Formula	Space group	System	Method	Remark	Result
BiMnS2Cl	#62	-	r2SCAN	-	root-mean-square displacement of sulfur atoms along a at 298 K 0.095 Å; √⟨u_b²⟩ of S at 298 K 0.096 Å; rms thermal displacement of S atoms parallel to c at 298 K 0.104 Å; root-mean-square displacement of chlorine atoms along a at 298 K 0.135 Å; √⟨u_b²⟩ of Cl at 298 K 0.115 Å; rms thermal displacement of Cl atoms parallel to c at 298 K 0.117 Å
SrIrPt	#74	-	r2SCAN	-	magnitude of the Ir quadrupole coupling constant 334 MHz; highest ν_NQR(Ir) 167 MHz; main component Vzz of the EFG tensor at Pt -26.6 ×10²¹ V/m²; asymmetry parameter η of the Pt EFG tensor 0.13
rutile SnO2	P42/mnm	interstitial Sn, in the growth that favours it most	r²SCAN with HSE06 band edges	further charges may be stable	E_form (EF at midgap) 0.60 eV
monolayer PbI2 on Pt(100)	-	-	r²SCAN+rVV10 with HSE06 band edges	the sheet didn't stay whole; this method failed a lab check: a barrier's change between two contacts, against spectra	electron barrier height 1.047 eV
K2NiF4-type Ca2GeO4	-	aluminum dopant on a germanium site, in the growth that favours it most	r²SCAN with HSE06 band edges	further charges may be stable	formation energy E_f of the defect with charge 0 for a Fermi level at the top of the valence band 0.38 eV; formation energy E_f of the defect with charge -1 for a Fermi level at the top of the valence band 1.45 eV
Sc2CF2	P-3m1	interstitial H, in the growth that favours it most	r²SCAN+rVV10 with HSE06 band edges	further charges may be stable	formation energy E_f of the defect with charge +1 for a Fermi level at the top of the valence band -0.02 eV
CaIrGaSn	#36	193Ir Mössbauer resonance	r2SCAN	-	Ir quadrupole splitting -1.41 mm/s; main component Vzz of the EFG tensor at Ir -8.50 ×10²¹ V/m²; asymmetry parameter η of the Ir EFG tensor 0.70
C12H6KN4O2S	P21/m	-	r²SCAN+rVV10	-	formation energy -0.2 eV/atom